First-principles data

Calculations on the Sn impurity on the (0001) surface of ruthenium (P6$_3$/mmc) (Sn replacing one edge Ru atom every 8.1 Å along the close-packed, square-faceted A step, on unreconstructed vicinal (01-19) with alternating A and B steps an average of 10.5 Å apart) with PBEsol (remark: converged only to about 0.04 eV) yield a change in the work function from the clean surface's of 0.00 eV.

With PBEsol, we obtain for the Pb impurity on the (100) surface of copper (Fm-3m) (unreconstructed vicinal (9 -1 1) surface, steps along [011], terrace width 11.4 Å, one Pb per 7.6 Å of step length, Pb substituting for a surface-layer Cu atom at the foot of the step) (remark: converged only to about 0.04 eV) a change in the work function from the clean surface's of -0.11 eV.